Q: What does r²SCAN give for Ag2CuAlO4 [P2/m, No. 10]?
A: The mean combined spin moment of each Cu atom and the polarization it induces is 1.86 μB.

Q: What does r2SCAN+U give for wolframite-type FeWO4?
A: The mean combined spin moment of each Fe atom and the polarization it induces is 4 μB.

Q: What does r2SCAN+U give for V(OH)F [P2_12_12_1, No. 19]?
A: The mean combined spin moment of each V atom and the polarization it induces is 3 μB.

Task: estimate the r2SCAN+U+rVV10 result for HgCoBr4 [P-42c, No. 112].
Answer: mean combined spin moment of each Co atom and the polarization it induces 3 μB

Q: What does r²SCAN give for CaScSb [P4/nmm] (remark: With all its spins parallel, the crystal lies 1.8 meV per spin above this order in r2SCAN+rVV10, which is far more than in the model. So its spins don't follow the model, and none of these values can be relied on)?
A: The mean combined spin moment of each Sc atom and the polarization it induces is 0.63 μB.

Q: What does r2SCAN+U+rVV10 give for RbCuMnBr6 [C2, No. 5]?
A: The mean combined spin moment of each Cu atom and the polarization it induces is 1 μB and the mean combined spin moment of each Mn atom and the polarization it induces is 4 μB.

Task: estimate the r2SCAN+U+rVV10 result for MoO(OH) [P21/m].
Answer: mean combined spin moment of each Mo atom and the polarization it induces 3 μB

Task: estimate the r²SCAN result for Ti2Zn3 [I4/mmm, No. 139].
Answer: mean combined spin moment of each Ti atom and the polarization it induces 0.92 μB